When HI adsorbed on a Ru(0001) slab already carrying 1.9 chd per nm² (1.59 nm² cell, chd: 1,3-cyclohexadiene) is calculated with rev-vdW-DF2, the adsorbate net charge from Bader charge analysis is -0.04 e, the ΔΦ (after minus before adsorption) is -0.07 eV and the top harmonic vibrational frequency of the adsorbed species is 1311 cm^-1. We ran r²SCAN+rVV10 on the reaction O-AlEt2* + O3 → O-AlEt(CH2CH2-OOOH)* (oxidant's insertion; following O-H* + AlEt3 → O-AlEt2* + C2H6; the grafted Al is bonded to one O and one OH of the surface) on hydroxyl-terminated α-Al2O3(0001), 15.3 bridging OH per nm² (lateral cell area of 1.37 nm²) (remark: not checked against measurements; a barrierless path may exist; a lower path may exist; one determinant describes ozone poorly) and found that its energy of the transition state above the separated reactants is -0.37 eV and its ΔE‡_rev is 1.94 eV. We ran ωB97M-V/SMD//B3LYP-D4 on Si–Ge bond scission in aqueous SiH(GeH3)2-GeH3, a molecular model of SiGe, by H2O with the aid of H3PO4 (direct reaction in 1 M etchant without forming an adduct, 3 extra explicit solvent waters) (remark: this method missed its lab check) and found that its relative electronic energy of the pre-reactive complex (separated reactants set to zero) is -30.0 kJ mol⁻¹, its electronic energy of the first transition state relative to the separated reactants (Si-O forms, Si-Ge breaks and 2 H transfers) is 81.7 kJ/mol, its electronic energy ΔE of the intermediate (scissile bond broken, incoming group attached to the center) with respect to the free reactants is 68.1 kJ mol⁻¹, its electronic energy change from the isolated reactants to transition state 2 (3 transfers of hydrogen) is 87.4 kJ mol⁻¹ and its electronic energy ΔE of the product complex referenced to the free reactants is -59.7 kJ mol⁻¹. We ran hybrid DFT (HSE06) on Si on Al's site next to a vacancy of N in wurtzite AlN in P63mc (charge -1, spin 1/2, about Cs symmetry, nucleus: N with 4 Al at 1.88 to 2.00 Å, 2.0 Å from the atom with the most spin, mean of 2 alike) and found that its ¹⁴N isotropic hyperfine coupling constant is 18.1 MHz, its dipolar hyperfine coupling T of ¹⁴N (A∥ = A_iso + 2T) is 1.37 MHz, its e²Qq/h (¹⁴N) is 0.51 MHz, its quadrupole asymmetry parameter is 0.85, its atomic spin population (Voronoi partitioning) is 0.035 electrons and its net s-electron spin within the atom's projector augmented-wave sphere is 0.006 electrons.